DFT results

crystal & symmetry & case & method & remark & result \\
\hline
hexagonal MoP (molybdenum phosphide) & P-6m2 & brittle cleavage parallel to the (10-10) crystallographic plane, WC prototype, cleavage through the 1.87 Å interlayer gap, complementary P and Mo terminations & r²SCAN & r2SCAN probably overstates the clean faces' magnetism & decohesion stress at 0.15 Å opening without atomic relaxation 21.8 GPa; decohesion stress at 0.3 Å opening without atomic relaxation 33.7 GPa; decohesion stress at 0.45 Å opening without atomic relaxation 38.5 GPa; decohesion stress at 0.54 Å opening without atomic relaxation 39.2 GPa; decohesion stress at 0.6 Å opening without atomic relaxation 38.9 GPa; decohesion stress at 0.8 Å opening without atomic relaxation 35.6 GPa \\
cubic Cu (copper) & Fm-3m & cleavage along a (100) plane doped with Ir at Cu sites, Ir coverage 3.92 atoms nm⁻² or 1 per 4 primitive 1×1 cells, no net cell charge, cleavage through a 1.79 Å interlayer gap & r²SCAN & - & decohesion stress at 2.2 Å opening without atomic relaxation 5.05 GPa \\
cubic Rh (rhodium) & Fm-3m & brittle cleavage parallel to the (311) crystallographic plane, split where the atomic layer spacing is 1.15 Å & r²SCAN & r2SCAN probably overstates the clean faces' magnetism & decohesion stress at 0.15 Å opening without atomic relaxation 19.4 GPa; decohesion stress at 0.3 Å opening without atomic relaxation 29.1 GPa; decohesion stress at 0.45 Å opening without atomic relaxation 32.7 GPa; decohesion stress at 0.54 Å opening without atomic relaxation 33.2 GPa; decohesion stress at 0.6 Å opening without atomic relaxation 33.0 GPa; decohesion stress at 0.8 Å opening without atomic relaxation 31.2 GPa \\
hexagonal Ru (ruthenium) & P6_3/mmc & brittle cleavage parallel to the (11-22) crystallographic plane, split where the atomic layer spacing is 1.14 Å & r²SCAN & - & decohesion stress at 1.05 Å opening without atomic relaxation 34.8 GPa; decohesion stress at 1.4 Å opening without atomic relaxation 26.1 GPa; decohesion stress at 1.9 Å opening without atomic relaxation 16.0 GPa; decohesion stress at 2.6 Å opening without atomic relaxation 7.22 GPa; decohesion stress at 3.6 Å opening without atomic relaxation 2.03 GPa \\
hexagonal BeO (beryllium oxide) & P6_3mc & brittle cleavage parallel to the (0001) crystallographic plane, w-structure, fracture between planes separated by 1.65 Å, exposing Be on one side and O on the opposite side & r²SCAN & - & decohesion stress at 1.4 Å opening without atomic relaxation 41.0 GPa; decohesion stress at 1.9 Å opening without atomic relaxation 22.3 GPa; decohesion stress at 2.6 Å opening without atomic relaxation 6.46 GPa; decohesion stress at 3.6 Å opening without atomic relaxation 1.61 GPa \\
tetragonal MoSi2 (molybdenum disilicide) & I4/mmm & cleavage along a (001) plane doped with Al at Mo sites, C11b-type structure, Al coverage 2.44 nm⁻² (1 per 4 in-plane primitive cells), neutral supercell, cut across a 1.33 Å interplanar gap, both faces Si-terminated & r²SCAN & - & decohesion stress at 2.2 Å opening without atomic relaxation 4.08 GPa \\
hexagonal Si3N4 (silicon nitride) & P6_3/m & cleavage along a (10-10) plane decorated with H interstitials, β-Si3N4 structure, H areal density 9.06 nm⁻² (2 per primitive 2D cell), charge-neutral cell, cleaved at an interlayer spacing of 1.24 Å, both surfaces Si-terminated & r²SCAN & the guest affects this cut only indirectly & decohesion stress at 0.25 Å opening without atomic relaxation 49.4 GPa; decohesion stress at 0.45 Å opening without atomic relaxation 56.5 GPa; decohesion stress at 0.65 Å opening without atomic relaxation 53.3 GPa; decohesion stress at 0.9 Å opening without atomic relaxation 44.7 GPa; decohesion stress at 1.4 Å opening without atomic relaxation 20.6 GPa; decohesion stress at 2.2 Å opening without atomic relaxation 3.72 GPa \\